First-principles data

| formula | case | functional | remark | result |
|---|---|---|---|---|
| gallium zinc oxide (amorphous, 1 Ga per 5 Zn) | Zn atom (bonded to 4 O; 3.95 Å from the defect) at interstitial H (charge +1; as a hydroxyl; nearest metals Zn at 2.4 Å, Ga at 2.5 Å, Zn at 2.6 Å, Zn at 2.6 Å and Zn at 2.8 Å) | HSE06 on r2SCAN geometries | such values missed their lab check; a learned potential made the glass; includes a lasting rearrangement of the glass | quadrupole coupling C_Q of ⁶⁷Zn 29.3 MHz |
| indium zinc oxide (amorphous, 1 In per 5 Zn) | Zn atom (neighbours O at 1.89 and 1.98 Å; H at 1.66 and 1.80 Å; nearest metal Zn at 2.72 Å; 1.66 Å from the defect) at an O vacancy holding two H (charge 0; as two H on metals; the missing O was bonded to 4 Zn; nearest metals Zn at 1.7 Å, Zn at 2.0 Å, Zn at 2.1 Å, Zn at 2.6 Å and In at 3.1 Å) | LAK on r2SCAN geometries | such values missed their lab check; a learned potential made the glass | quadrupole coupling C_Q of ⁶⁷Zn -27.3 MHz; field-gradient asymmetry η 0.89 |
| indium zinc oxide (amorphous, 1 In per 3 Zn) | Zn atom (bonded to 4 O; 3.42 Å from the defect) at an O vacancy with one H 2.4 Å away (charge -1; as H on metal; the missing O was bonded to 1 In and 3 Zn; the metals nearest to the vacant site are In at 1.7 Å, Zn at 1.8 Å, Zn at 2.0 Å, Zn at 2.3 Å and In at 3.3 Å) | HSE06 on r2SCAN geometries | such values missed their lab check; a learned potential made the glass; it may ionize in a larger cell; metals trap two of the electrons, and in HSE06 such forms are almost never as stable as charge +1; the sign means little, as η is near 1 | quadrupole coupling C_Q of ⁶⁷Zn -10.2 MHz |
| gallium zinc oxide (amorphous, 1 Ga per 2 Zn) | Zn atom (bonded to 4 O at 1.85 to 2.09 Å), quenched, defect-free, sample ID 5 | r²SCAN | such values missed their lab check; a learned potential made the glass | quadrupole coupling C_Q of ⁶⁷Zn 27.5 MHz; field-gradient asymmetry η 0.76 |
| amorphous In-Ga-Zn-O (In:Ga:Zn = 1:3:6) | Zn atom (bonded to 4 O; 3.90 Å from the defect) at interstitial H (charge +1; as a hydroxyl; nearest metals Ga at 2.4 Å, Zn at 2.6 Å, Zn at 2.6 Å, Ga at 2.8 Å and Zn at 3.1 Å) | HSE06 on r2SCAN geometries | such values missed their lab check; a learned potential made the glass | quadrupole coupling C_Q of ⁶⁷Zn 24.5 MHz |